Computed values

HfPdSb [Pnma], (010) face, 4.4 Å thin film / DFT-PBEsol / surface energy σ: 1.08 J/m²
CuAg₃Zn₂Zr₂Se₈ [C2] / DFT-PBEsol / density: 5.709 g/cm3 / mean nearest-neighbour distance: 2.457 angstrom / unit-cell edge length a: 8.298 angstrom / length of lattice vector b: 11.34 angstrom / lattice parameter c: 8.242 angstrom / cell angle beta (conventional cell): 92.37 deg
Pb₂GeBr₆ [P3̄1m], neutral Ar interstitial, 27-atom supercell / GW (G0W0 from r²SCAN) / computed largest eigenvalue gap in the neighborhood of the Fermi level: 3.092 eV / computed occupied-unoccupied gap: 3.092 eV
CsGaP [Immm], (100) surface, 7.7 Å film / DFT-PBEsol / computed minimum direct energy gap: 0.614 eV
NbRhNi₂ [Pmmn], (100) face, 8.5 Å thin film / SevenNet-l3i5 (machine-learned potential) / surface energy σ: 1.62 J/m²
HfNb₂CN₂ [I4mm], (110) face, 8.9 Å thin film / HISS (remark: doubtful: it includes the strain energy of another functional's geometry) / surface energy σ: 1.65 J/m²
Fe [Fm-3m], (001) surface, 6.8 Å film / DFT (LDA) / near-Fermi-level density of states (DOS, window half-width ≈ 0.2 eV): 1.080 states/eV per atom / near-E_F spin polarization: -7.52 %
Ni₄Cu₅ [I4/mmm], (100) face, 11.2 Å thin film / DFT-PBEsol / surface energy σ: 2.26 J/m²
Ta₂Co₃Au₂ [R3̄m], (0001) face, 13.3 Å thin film / DFT (LDA) / magnetic moment per atom: 0.06 μB/atom
ordered ScOCl₀.₅Br₀.₅ [Pmm2], sheet, layer count 1 / HISS / electron band mass: 1.17 m_e
MnFePt₂Ni₁₂ [P4/mmm], neutral Ni on the Pt site (site 2 of 2), supercell size: 32 atoms, reference: pure elements / MACE-MPA-0 (machine-learned potential) / E_f: 0.17 eV
HfPtPdCu [I4̄m2] / DFT-PBEsol / enthalpy of formation: -0.77 eV/atom
Pd₃PtNi₄Ge₂Ti₂ [I4mm] / DFT-r2SCAN (remark: doubtful: the cell and its end members may not have kept one structure) / formation energy referenced to the P4mm phases of Pd₂Ni₂GeTi and Pt₂Ni₂GeTi: -23.11 meV/atom
ordered In₀.₁₂₅Al₀.₈₇₅P₀.₅As₀.₅ [Pm] / DD-RSH-CAM / computed largest eigenvalue gap in the neighborhood of the Fermi level: 2.513 eV / computed occupied-unoccupied gap: 2.513 eV
Rh2PtIn [I4/mmm] / DFT-HSE06 (remark: doubtful: it includes the strain energy of another functional's geometry) / enthalpy of formation: -0.32 eV/atom
tungsten diphosphide [C2/m], Cd replacing W, substituted fraction x = 1/12 / DFT-PBEsol / near-Fermi-level density of states (DOS, window half-width ≈ 0.4 eV): 0.309 states/eV per atom
LaCoGa6 [P4/mmm] / DFT (LDA) / near-Fermi-level density of states (DOS, window half-width ≈ 0.4 eV): 0.407 states/eV per atom
Ag8Ge [I4/mmm], (100) surface, 17.2 Å film / BEEF-vdW / near-Fermi-level density of states (DOS, window half-width ≈ 0.2 eV): 0.299 states/eV per atom
Ba₆S₅Te [C2/m], neutral missing S atom (site 3 of 3), 36-atom supercell / DFT-r2SCAN (remark: doubtful: the moment doesn't fit the electron count, so bands are partly filled on this k-mesh) / computed largest eigenvalue gap in the neighborhood of the Fermi level: 1.414 eV / computed occupied-unoccupied gap: 0.000 eV
HgP2 [P43212], (001) surface, 14.7 Å film / r²SCAN+SOC (remark: doubtful: it includes the strain energy of another functional's geometry) / surface energy σ: 0.40 J/m²
LaBi₃ [I4/mmm], (100) face, 7.1 Å thin film / DFT (LDA) (remark: doubtful: it includes the strain energy of another functional's geometry) / surface energy σ: 0.79 J/m²
Sr₅As₃ [P6₃/mcm] / DFT-HSE06 / near-Fermi-level density of states (DOS, window half-width ≈ 0.4 eV): 0.203 states/eV per atom
ordered Zn₀.₅Cd₀.₅S [Pm] / DFT-HSE06 / density: 4.446 g/cm3 / mean nearest-neighbour distance: 2.403 angstrom / unit-cell edge length a: 6.959 angstrom / length of lattice vector b: 3.976 angstrom / lattice parameter c: 13.28 angstrom / cell angle beta (conventional cell): 100.4 deg
strontium orthostannate [P4₂/ncm], Re replacing Sn, substituted fraction x = 1/4 / DFT-PBEsol / energy of substitution: 1.60 eV
Zr₄Al [I4/m], (001) face, 8.5 Å thin film / DFT (LDA) / computed E_g: 0.00 eV
ZrRu2Si2 [I4/mmm] / MACE-MPA-0 (machine-learned potential) / elastic tensor component C44: 57.50 GPa / ν_VRH: 0.328 / longitudinal sound velocity v_l (polycrystalline): 6.371 km/s / v_t (polycrystal): 3.225 km/s / θ_D from the mean sound velocity: 428.7 K
SrAuSbSe₃ [P2₁/m] / PET-OMAD-S (machine-learned potential) (remark: without LO-TO splitting) / ω_max(Γ): 197 cm^-1
Zr₃Pt₅ [P4/mmm], Na replacing Zr (14-fold site), substituted fraction x = 1/12 / HISS / near-Fermi-level density of states (DOS, window half-width ≈ 0.4 eV): 0.381 states/eV per atom
Fe₃Ni₄Ga [I4/mmm], (100) face, 5.3 Å thin film / DFT-PBEsol / magnetic moment per atom: 1.28 μB/atom
MgHg₂Te₃ [Cmc2₁] / DFT-PBEsol / electron band mass: 0.04 m_e
Sc₃RhPt₃ [R3̄] / OFR2 / near-Fermi-level density of states (DOS, window half-width ≈ 0.4 eV): 0.482 states/eV per atom
Hf₂IrCo₂ [P4/mbm], (100) face, 9.9 Å thin film / PBEsol+SOC (remark: doubtful: the run may have ended in a false, metastable or unconverged electronic or spin state) / work function: 3.71 eV